DFT results

YOF [Pnma] by r2SCAN shifted to the HSE06 gap => index of refraction along a at a wavelength of 589 nm 1.72, index of refraction along b at a wavelength of 589 nm 1.78, real part of the refractive index for E ∥ c at 589 nm 1.80 [expt.: YOF (orthorhombic): refractive index = 1.76 (at 589 nm)]
C6H24I2N4O2 [P21/c, #14] by r2SCAN+rVV10 shifted to the HSE06 gap => principal refractive index at 589 nm (36° from a) 1.68, index of refraction along b at a wavelength of 589 nm 1.73, refractive index at 35° from [001] at a wavelength of 589 nm 1.74
Li4CrTaO6 [C2, #5] by r2SCAN+U shifted to the HSE06 gap => RI (λ = 589 nm, ⊥ ab plane) 1.92, index of refraction along b at a wavelength of 589 nm 2.01, index of refraction along a at a wavelength of 589 nm 2.02
SnGe2Te2Se [Cmc21, #36] by r2SCAN+rVV10 shifted to the HSE06 gap => index of refraction along a at a wavelength of 589 nm 3.78, index of refraction along b at a wavelength of 589 nm 3.35, real part of the refractive index for E ∥ c at 589 nm 6.80